Simulation summary

gas-phase ion-pair formation e⁻ + Zr(OMe)4(SMe2) → Zr(OMe)3(SMe2)⁺ + OCH3⁻ + e⁻
functional: ωB97M-V//ωB97X-D3(BJ)
remark: not checked against measurements
thermochemical threshold at 0 K: 7.69 eV

Ag adatom on bare NiAl(110)
functional: r2SCAN+rVV10
d_min(adatom–Ni) at the saddle point of the lowest-energy hopping path: 2.45 Å
zTS − z_top(clean) for the lowest-barrier hop: 1.98 Å
Bader charge at the transition state of the lowest-barrier hop: -0.24 e
unsigned Hirshfeld spin moment of the adatom in the transition state for the easiest hop: 0.00 μ_B

an extra Ni atom in amorphous MgSiO3, charge +1, Fermi level at mid-gap, mean over cells' lowest sites
functional: r2SCAN+rVV10 on r2SCAN geometries
remark: not checked against measurements; a learned potential made the glass; the glass settled further in some cells
solution energy referenced to bulk Ni: 1.20 eV
solution energy referenced to the isolated Ni atom: -3.64 eV

α-cristobalite SiO2(101) terminated by 4.9 non-geminal single silanol groups per nm², reaction O-Fe(C5H5)* + O3 → O-Fe(C5H5O3)* (oxidant's insertion; following O-H* + FeCp2 → O-Fe(C5H5)* + CpH; the grafted Fe is bonded to one O and one OH of the surface), 1.63 nm² surface cell
functional: rev-vdW-DF2//r2SCAN+rVV10
remark: not checked against measurements; a barrierless path may exist; one determinant describes ozone poorly
energy barrier measured from an intermediate: 0.29 eV
saddle-point energy relative to the separated reactants: -0.68 eV
reverse barrier height Eb,rev: 0.54 eV

β-Si3N4(0001) terminated with 6.0 NH2 and 6.0 NH groups per nm², reaction N-H* + SnMe4 → N-SnMe3* + CH4 (first ligand exchange), 1.50 nm² supercell
functional: RPBE//r2SCAN+rVV10
remark: r2SCAN+rVV10 missed its lab check on barriers
activation energy from the adsorbed state: 2.27 eV
relative energy of the TS (separated reactants = 0): 2.57 eV
activation barrier for the reverse reaction, starting from the adsorbed products: 2.41 eV
maximum rise in energy from any state to a later one on the full reaction and desorption profile: 2.57 eV

hexafluorobutadiene adsorbed on bare MgO(100), coverage 0.71 per nm², intact
functional: r2SCAN+rVV10
remark: not checked against measurements; at best metastable, as a reacted form is lower in r2SCAN+rVV10
adsorption energy (negative if bound): -1.16 eV

vapor-phase ligand metathesis of NbCl5 with In(CH3)3 giving Nb(CH3)Cl4 and In(CH3)2Cl
functional: collision theory for hard spheres 5 Å across
remark: not checked against measurements; no saddle was found, and the real rate may be far lower
log10 of an upper limit on the rate constant (cm³ molecule⁻¹ s⁻¹) at 100 °C in the high-pressure limit: -9.7
log10 of an upper limit on the rate constant (cm³ molecule⁻¹ s⁻¹) at 200 °C in the high-pressure limit: -9.6
log10 of an upper limit on the rate constant (cm³ molecule⁻¹ s⁻¹) at 300 °C in the high-pressure limit: -9.6
log10 of an upper limit on the rate constant (cm³ molecule⁻¹ s⁻¹) at 400 °C in the high-pressure limit: -9.5

Ge(111) surface with each topmost Ge atom bonded to one H atom, etch step (*Ge)SiHF2 → *GeF + SiHF(g) (SiHF leaving), 1.25 nm² surface cell
functional: HSE06-D3(BJ)//r2SCAN+rVV10
remark: r2SCAN+rVV10 missed its lab check on barriers; the products lie above the transition state; the saddle covers only part of the step; the saddle may be that of another motion
activation energy: 2.94 eV
largest forward energy span between any two states of the reaction profile, including desorption: 3.69 eV

bare anatase TiO2(001), etch step *TiF3 + HF(g) → *TiF3-F + H (on 1 OH) (HF splitting its H-F bond; once the site has reacted with 3 HF), 1.28 nm² cell
functional: transition-state theory on r2SCAN+rVV10
remark: not checked against measurements; the surface is metastable, as it has a lower form
log10 r (r in s⁻¹ per free site) from the gas phase at 1 Torr, 600 °C: 4.9
log10 of the first-order rate constant in s⁻¹ for reaction of the adsorbed reactant at 25 °C: 8.9
log10 of the first-order rate constant in s⁻¹ for reaction of the adsorbed reactant at 250 °C: 10.5
log10 of the first-order rate constant in s⁻¹ for reaction of the adsorbed reactant at 600 °C: 11.3

amorphous InGaZnO4 with a surface OH density of 6.9 nm⁻², band of the C-C stretch of CH3 bonded to C (mixed with the rock of CH3 bonded to C; antisymmetric N-C stretch of CH2 bonded to C and N; the higher in wavenumber of 2 such; one mode per cell) at the reacting site before the step O-SiH2(NEt2)* + H2O → O-SiH2(OH)* + HNEt2 (earlier: SiH2(NEt2)2 binds at O-H and loses NEt2 as HNEt2), cell area 1.2 nm²
functional: GGA-PBEsol
remark: not checked against measurements; one small patch, and a learned potential made the glass; rough, from few k-points
integrated IR absorption intensity per cell, summed over both in-plane polarisations: 8.4 km/mol

monoclinic ZrO2 (P2_1/c), Y_Zr–Cl_O pair, most stable configuration of each charge state
functional: DD-r2SCAN
remark: not checked against measurements
Ω_rel at q = 0: 7.4 Å³
dE_f/dε for biaxial strain in the (001) plane, tension positive, q = 0: -359 meV/%
dE_f/dε (uniaxial stress ∥ [100], tensile ε > 0, q = 0): -30 meV/%

CaNiIn4 (Cmcm)
functional: r²SCAN
remark: not checked against measurements
ρλ along the a axis at constant λ: 12.3 ×10⁻¹⁶ Ω m²
product of bulk resistivity and electron mean free path for current along b, with constant mean free path: 21.8 ×10⁻¹⁶ Ω m²
product of bulk resistivity and electron mean free path for current along c, with constant mean free path: 16.9 ×10⁻¹⁶ Ω m²
product of bulk resistivity and electron mean free path, averaged over current directions, with constant mean free path: 16.1 ×10⁻¹⁶ Ω m²

aqueous-phase oxidation of AlCl2(H2O)-PH2 (a model cluster for AlP) with Br2 at the Al-P bond, multistep oxidation in 1 M etchant with 3 extra explicit solvent waters
functional: ωB97M-V/SMD//B3LYP-D4
remark: this method missed its lab check; no saddle was found, so a constrained structure stands in for it; includes the metal's uptake of water; the metal may hold too few waters
G(TS1) − G(separated reactants) for P–Br formation and Br–Br scission at 25 °C: 1.3 kJ/mol

a shorted capacitor of polar (Pca21) Hf0.5Zr0.5O2 (111) between Ru(0001) electrodes, 6 cation planes thick, ordered alloy, hcp Ru strained to fit the film, abrupt single-domain model, polarization counted from cubic fluorite, polarized from bottom to top, with one O vacancy just under cation plane 2 from the bottom (by its place in the cubic fluorite), on a site that is threefold in the bulk, one per 45 Å², neutral cell
functional: r2SCAN+rVV10
remark: not checked against measurements; includes a local reversal of the film's polarization; the defect may be spread over several sites; includes a slide or shear of the stack
vacancy formation energy E_f (O2 reference at 0 K, no correction): 5.25 eV

amorphous indium gallium zinc oxide with an atomic ratio of In:Ga:Zn = 3:1:2, Ga atom (bonded to 4 O; 3.06 Å from the defect) at interstitial H (charge +1; as a hydroxyl; nearest metals Zn at 2.3 Å, Zn at 2.5 Å, Zn at 2.8 Å, Ga at 3.1 Å and Zn at 3.1 Å)
functional: r²SCAN
remark: such values missed their lab check; a learned potential made the glass
⁷¹Ga NMR quadrupolar coupling parameter C_Q: 17.5 MHz
EFG asymmetry parameter η: 0.61

amorphous oxide of Ga and Zn in the atomic ratio 1:1, Zn atom (neighbours O at 1.94, 1.94, 1.96 and 2.06 Å; nearest metal Ga at 2.91 Å; 4.58 Å from the defect) at an O vacancy holding one H (charge 0; as H on metal; the missing O was bonded to 1 Ga and 3 Zn; nearest metals Zn at 1.9 Å, Zn at 2.1 Å, Ga at 2.1 Å, Zn at 3.0 Å and Ga at 3.3 Å)
functional: LAK on r2SCAN geometries
remark: a learned potential made the glass; the structure isn't a minimum in HSE06; it may ionize in a larger cell; this form is never the stable one in HSE06
s-like net spin within the atom's PAW radius: 0.007 electrons
p spin population ρp inside the atom's PAW sphere: 0.001 electrons
d-orbital spin population in the atom's PAW sphere: 0.002 electrons

bixbyite In2O3 (Ia-3), Mg on In's site next to a vacancy of In, on the In site with 6 O neighbours at a mean 2.18 Å and the In site with 6 O neighbours at a mean 2.19 Å, net spin 0 μB at charge -2 and 1 μB at charge -3, in a metastable form at charge -2
functional: HSE
remark: one charge is never the lowest (negative U); the pair isn't bound at some charges
(2-/3-) defect level above the top of the valence band: 2.26 eV
(2-/3-) defect level below the bottom of the conduction band: 0.34 eV

dissociation of adsorbed HCOOH into adsorbed COOH and H on CO-precovered Ru(0001) (5.9 CO per nm²), surface cell area 1.02 nm²
functional: RPBE//rev-vdW-DF2
remark: the barrier may be too high, as the path starts above the reactants' lowest state; the reactant is unbound in this method, so this means little
forward barrier Ea,fwd, referenced to the adsorbed reactant: 0.40 eV

dissociation of SiHCl3* into SiHCl2* and Cl* on the Si-terminated CoSi2(111) surface precovered with 16.1 Si atoms/nm², surface cell area 1.12 nm²
functional: r2SCAN+rVV10//rev-vdW-DF2
remark: the same calculation in rev-vdW-DF2 missed its lab check on clean surfaces' barriers
forward barrier Ea,fwd, referenced to the adsorbed reactant: 0.75 eV
Ea of the reverse step, with the products adsorbed apart as the reference: 1.76 eV
ETS − E(gas-phase reactant): 0.38 eV

the aqueous conversion of [Ba(C2HO4)(H2O)7]⁺ (tricapped trigonal prismatic, singlet, ligand bound by 2 carboxyl O, protonated at carboxyl O) to [Ba(C2HO4)(H2O)6]⁺ (dodecahedral, singlet, ligand bound by 2 carboxyl O, protonated at carboxyl O), balanced by liquid water; ligand, in any protonation state: oxalate
functional: PBE0-D3(BJ)/SMD//B3LYP-D4 with no outer waters
remark: not checked against measurements
standard Gibbs energy difference (products − reactants) at 25 °C: 0.4 kJ/mol

amorphous In-Ga oxide (In:Ga = 2:1), O atom (bonded to 4 In at 2.08 to 2.22 Å), defect-free, quenched sample 6
functional: r2SCAN with semicore states
remark: such values missed their lab check; a learned potential made the glass; the sign means little, as η is near 1
¹⁷O quadrupole coupling constant (C_Q): -1.80 MHz

amorphous oxide of Ga and Zn in the atomic ratio 2:1, Ga atom (bonded to 5 O at 1.89 to 2.03 Å), melt-quench model no. 3, without defects
functional: LAK on r2SCAN geometries
remark: such values missed their lab check; a learned potential made the glass
⁷¹Ga NMR quadrupolar coupling parameter C_Q: -17.6 MHz

amorphous indium gallium zinc oxide with an atomic ratio of In:Ga:Zn = 3:1:1, O atom (neighbours Zn at 1.84 Å (which has 3 O), Zn at 1.89 Å (4 O), In at 2.07 Å (5 O); 2.65 Å from the defect) at an O vacancy (charge 0; the missing O was bonded to 3 In and 1 Zn; nearest metals In at 1.8 Å, In at 2.1 Å, Zn at 2.4 Å, In at 2.4 Å and Ga at 2.9 Å), 1 eV broadening, energies calibrated against the measured ZnO peak
functional: LAK with a full core hole on r2SCAN geometries
remark: not checked against measurements; a learned potential made the glass
O K-edge absorption cross section at the 1st of 3 peaks: 0.94 Mb
O K-edge absorption cross section at the 2nd of 3 peaks: 0.97 Mb
photoabsorption cross-section σ at the 3rd of 3 O K-edge peaks: 0.59 Mb

molybdenum interstitial in amorphous TiSi2O6, defect charge +2, EF at mid-gap, mean over cells (lowest-energy site in each)
functional: PBEsol on r2SCAN geometries
remark: not checked against measurements; a learned potential made the glass; an electronic state is unsure
solution energy referenced to bulk Mo: 1.44 eV
solution energy referenced to the isolated Mo atom: -5.67 eV

β-Ga2O3 (C2/m), Mg on Ga's site next to Si on Ga's site, charge +1, spin 1/2, on the Ga site with 4 O at a mean 1.84 Å and the Ga site with 6 O at a mean 2.00 Å, about C1 symmetry, nucleus: Ga with 4 O at 1.83 to 1.87 Å, 4.36 Å from the atom with the most spin
functional: r2SCAN on HSE06 geometries
remark: the sign means little, as η is near 1
CQ(⁶⁹Ga): 16.9 MHz

transition state of the gas-phase ligand exchange NiCp(NO) + AlCl3 → NiCl(NO) + AlCpCl2, singlet PES, step 1/2
functional: ωB97X-D3(BJ)
remark: spin-contaminated
scissile Ni–C bond distance: 2.14 Å
Mayer bond order of the Ni–C bond broken in the reaction: 1.62
scissile Al–Cl bond distance: 2.12 Å
Mayer bond order of the Al–Cl bond broken in the reaction: 1.08
Ni-Cl internuclear distance for the bond formed in going from reactants to products: 3.01 Å
Ni-Cl Mayer bond order (bond formed by the reaction): 0.10

dissociation of adsorbed H2 into 2 adsorbed H on Al-terminated Al3Ti(110) precovered with Cl at 11.4 atoms/nm², surface cell area 1.4 nm²
functional: RPBE//rev-vdW-DF2
remark: the surface itself rearranges; an adsorbed state may be short-lived; the layer has a lower arrangement that the search missed; the barrier may be far too high, as the path may not begin at the reactant's lowest pose; may include a further rebuilding of the surface; a lower path may have been missed; DFT didn't follow the whole path
forward barrier Ea,fwd, referenced to the adsorbed reactant: 1.03 eV

amorphous In-Zn oxide (In:Zn = 1:2), In atom (bonded to 5 O; 3.10 Å from the defect) at an O vacancy with one H 2.4 Å away (charge -1; as H on metal; the missing O was bonded to 2 In and 2 Zn; the metals nearest to the vacant site are In at 1.8 Å, Zn at 2.2 Å, In at 2.4 Å, Zn at 2.4 Å and Zn at 3.5 Å)
functional: r²SCAN
remark: not checked against measurements; a learned potential made the glass; it may ionize in a larger cell; metals trap two of the electrons, and in HSE06 such forms are almost never as stable as charge +1; without the cell's charged background, about 0.2 eV higher per unit of positive charge; with the core hole its sign may differ
initial-state ΔBE(In 1s) vs. the In mean in the defect-free film: 0.09 eV
defect-induced initial-state shift in the In 1s binding energy of the same atom: -0.05 eV

near-interface indium dangling bond (backed by two phosphorus atoms and one oxygen atom) in a stack of Al2O3 on indium-terminated InP(001), 0.4 Å into the InP from interface 2, the lower cation-terminated (001) face of InP against Al2O3, total charge +1, reaction: In-H + H in a bond of the channel → bare In + H2
functional: HISS
remark: one path at one site in one model; the bonds that change differ from those named; the reactants have a lower arrangement; not checked against measurements
initial-state energy relative to an isolated neutral dangling bond, gas-phase H2 and a hole at the valence-band maximum of InP: -0.99 eV

WCl5 + clean bixbyite Y2O3(111) system, not dissociated, surface concentration 0.52E14 cm-2
functional: RPBE-D3//r2SCAN+rVV10
remark: not checked against measurements
adsorption energy (negative if bound): -3.77 eV

dissociation of adsorbed CH3CH2I into adsorbed CH3CHI and H on CO-precovered Rh(111) (9.9 CO per nm²), surface cell area 1.01 nm²
functional: harmonic transition-state theory on optB88-vdW//rev-vdW-DF2
remark: the same calculation in rev-vdW-DF2 missed its lab check on clean surfaces' barriers; the layer rearranges into a higher form than its reference, and a lower one may exist; an adsorbed state may be short-lived
log10 of the site-normalized backward rate constant in s⁻¹ at unit coverages, 300 °C: 9.6

zinc-blende ZnSe, H_i–v_Zn pair, charge -1, C3v symmetry, local vibrational mode: the highest of 2, mainly a stretch of Se-H
functional: r²SCAN
fractional contribution of the defect's hydrogen atom to the kinetic energy of the mode: 0.99
angle between ⟨111⟩ and the displacement of the defect H atom: 0 °